Calculated properties

| compound | symmetry | theory | result |
|---|---|---|---|
| Ba5OS4 | I4 | r²SCAN+rVV10 | hole mass (in the ab plane) 0.96 m_e; hole mass (along c) 2.1 m_e |
| Mg4In3Bi4 | Immm | r²SCAN+rVV10 | states at Fermi level with spin-orbit coupling 0.32 per eV per atom |
| Ba6Ga2O | P2_1/c | DFT-r2SCAN | electrons outside the atoms per formula unit 0.34 |
| Ca2PdAg | P4/mmm | DFT-r2SCAN | bulk modulus 49 GPa |
| Ti8MnCu3 | P4/mmm | DFT-r2SCAN | interband ε2 (3 eV) 12; interband ε2 (5 eV) 6.9 |
| BaCrS3 | Cm | DFT-r2SCAN | plasma frequency 0.94 eV; rms Fermi velocity 1.06 ×10⁵ m/s; resistivity times mean free path 68.2 ×10⁻¹⁶ Ω m²; lowest plasma frequency 0.61 eV; highest plasma frequency 1.26 eV; resistivity times mean free path along best axis 44.4 ×10⁻¹⁶ Ω m² |
| Hf3Mn4Ge4 | Immm | DFT-r2SCAN | volume 16.2 Å³/atom |
| YCo2Ga3 | P6/mmm | DFT-r2SCAN | field gradient Vzz (Y) 11.8 ×10²¹ V/m²; field gradient's asymmetry (Y) 0.00; field gradient Vzz (Co) 4.96 ×10²¹ V/m²; field gradient's asymmetry (Co) 0.00; quadrupole coupling size (Co) 50.4 MHz; highest NQR line (Co) 10.8 MHz |